PBE+D3(BJ) run on S4 Se2 Sn3, atomically thin sheet, uniaxial strain of +0.75% in the sheet plane, transverse to the shortest primitive vector finished: ionization energy = 6.12 eV
vdW-DF2 run on Ge1 O3 Ti1 (#148), -1% isotropic strain within the (0001) plane finished: volume = 15.0 Å³/atom
DFT-LDA run on ordered AlP₀.₃₇₅As₀.₆₂₅ (#160) finished: calculated smallest direct gap = 1.894 eV
revPBE run on Ga1 Se4 Ta1 (#10) finished: density of states within about 0.2 eV of the Fermi level = 0.291 states/eV per atom
rev-vdW-DF2 run on PbZnTe2 (P-6m2) finished: volume = 38.5 Å³/atom
DFT (PBEsol) run on Mn3SnN (P-4m2) (remark: doubtful: it includes the strain energy of another functional's geometry) finished: formation energy = -0.27 eV/atom
DFT-LDA run on S2 Se1 (#5), C2 atomic arrangement with 33% mixed pairs finished: calculated band gap = 1.00 eV
TPSS run on Nb3MoS8 (R3m) (remark: doubtful: it includes the strain energy of another functional's geometry) finished: formation energy = -0.95 eV/atom
SevenNet-l3i5+D3(BJ) (machine-learned potential) run on Ge3 N4 (#220) finished: formation energy = -0.16 eV/atom; vs experimental value: Ge3 N4 (phase not stated): formation enthalpy -15.1 kcal/mol, or -0.0935 eV/atom (298 K)
LAK run on Ag2 Al3 Cu3 (#12) finished: density of states within about 0.2 eV of the Fermi level = 0.216 states/eV per atom
DFT-LDA run on Pb2Si (Imm2), +0.75% uniaxial strain along [100] finished: density of states within about 0.2 eV of the Fermi level = 0.206 states/eV per atom, energy relative to the unstrained cell = 0.173 meV/atom, uniaxial stress, positive in tension = 0.296 GPa
r2SCAN meta-GGA run on Al1 P2 Sc1 (#123) finished: volume = 17.7 Å³/atom
PBEsol+D3(BJ) run on SnSSe (P3m1), P3m1 order with 10% unlike pairs (remark: doubtful: it includes the strain energy of another functional's geometry) finished: formation energy = -0.46 eV/atom
WC run on ordered Hf₀.₂₅Zr₀.₇₅C (#221), -1% uniaxial strain parallel to [111] finished: density of states within about 0.2 eV of the Fermi level = 0.134 states/eV per atom
r2SCAN meta-GGA run on Cl4 Cs2 Pt1 (#123) (remark: without LO-TO splitting) finished: highest zone-center phonon frequency = 322 cm-1
PET-OMAD-S (machine-learned potential) run on Br2 Li4 Se2 Sr1 (#123), +1.5% uniaxial strain parallel to [110] finished: energy relative to the unstrained cell = 0.633 meV/atom, uniaxial stress, positive in tension = 0.538 GPa